1. Al5GaN5As (P1), +1.2% biaxial strain in the (001) plane: DD-PBE0 calculated band gap 1.97 eV